DFT results

1. Se$_{18}$S$_8$I [No. 1], far configuration: r²SCAN+D3(BJ) shortest I–I distance 4.347 angstrom